orthorhombic NaMnSeS [Pmmn] by r²SCAN => absolute value of eQV_zz/h at the sulfur nucleus 3.97 MHz, highest S NQR frequency 2.03 MHz
K3Na3PbI8 [R-3m] by r2SCAN+rVV10 => absolute value of eQV_zz/h at the sodium nucleus 0.134 MHz, highest Na NQR frequency 0.070 MHz, main component Vzz of the EFG tensor at Pb 1.31 ×10²¹ V/m², quadrupole asymmetry parameter for lead 0.00
trigonal Rh3Cu2Sb [P-3m1] by r²SCAN => absolute value of eQV_zz/h at the antimony nucleus 31.8 MHz, highest Sb NQR frequency 9.54 MHz
tetragonal Ti2Ru3Ga [P4/mmm] by r²SCAN => absolute value of eQV_zz/h at the gallium nucleus 12.0 MHz, highest Ga NQR frequency 5.99 MHz
Cs2Cu(CO3)2 [Fdd2] by r2SCAN+U => absolute value of eQV_zz/h at the copper nucleus 56.1 MHz, highest Cu NQR frequency 28.2 MHz, main component Vzz of the EFG tensor at C 2.84 ×10²¹ V/m², quadrupole asymmetry parameter for carbon 0.34
tetragonal Cr2Ni9Cu [P4/mmm] by r²SCAN => absolute value of eQV_zz/h at the copper nucleus 2.69 MHz, highest Cu NQR frequency 1.35 MHz
trigonal NaCuSnCl6 [P-31c] by r2SCAN+rVV10 => absolute value of eQV_zz/h at the copper nucleus 3.06 MHz, highest Cu NQR frequency 1.53 MHz, main component Vzz of the EFG tensor at Sn 0.60 ×10²¹ V/m², quadrupole asymmetry parameter for tin 0.00, main component Vzz of the EFG tensor at Cl 15.8 ×10²¹ V/m², quadrupole asymmetry parameter for chlorine 0.54
monoclinic Rb2Ca2UO6 [C2/m] by r²SCAN => absolute value of eQV_zz/h at the calcium nucleus 3.39 MHz, highest Ca NQR frequency 0.726 MHz, main component Vzz of the EFG tensor at U 44.1 ×10²¹ V/m², quadrupole asymmetry parameter for uranium 0.24
monoclinic LiGeVO5 [P21/m] by r²SCAN => absolute value of eQV_zz/h at the germanium nucleus 16.7 MHz, highest Ge NQR frequency 2.62 MHz, main component Vzz of the EFG tensor at V 4.23 ×10²¹ V/m², quadrupole asymmetry parameter for vanadium 0.48, absolute value of eQV_zz/h at the vanadium nucleus 5.32 MHz, highest V NQR frequency 1.11 MHz
trigonal CsRbNaBi [P-3m1] by r2SCAN+rVV10 => absolute value of eQV_zz/h at the rubidium nucleus 3.98 MHz, highest Rb NQR frequency 1.99 MHz, main component Vzz of the EFG tensor at Na 1.64 ×10²¹ V/m², quadrupole asymmetry parameter for sodium 0.00, absolute value of eQV_zz/h at the sodium nucleus 4.12 MHz, highest Na NQR frequency 2.06 MHz
tetragonal TiCu2Si2 [I4/mmm] by r²SCAN => absolute value of eQV_zz/h at the copper nucleus 3.94 MHz, highest Cu NQR frequency 1.97 MHz, main component Vzz of the EFG tensor at Si -0.08 ×10²¹ V/m², quadrupole asymmetry parameter for silicon 0.00
hexagonal RbNiH3 [P63/mmc] by r²SCAN => absolute value of eQV_zz/h at the nickel nucleus 10.3 MHz, highest Ni NQR frequency 5.16 MHz, main component Vzz of the EFG tensor at H -0.49 ×10²¹ V/m², quadrupole asymmetry parameter for hydrogen 0.39, absolute value of eQV_zz/h at the hydrogen nucleus 0.034 MHz, highest H NQR frequency 0.029 MHz